First-principles data

Task: estimate the PBEsol result for tetragonal Te1 Zr2 (P4/nmm).
Answer: compression modulus 79 GPa

Task: estimate the r2SCAN result for monoclinic Ge1 Hf2 Sc2 Se8 (C2/m).
Answer: compression modulus 41 GPa

Q: What does r2SCAN+rVV10 give for ZrTe4 (P4/mcc)?
A: The compression modulus is 31 GPa.

Q: What does r2SCAN+rVV10 give for monoclinic In2 Te5 Zn2 (C2)?
A: The compression modulus is 33 GPa.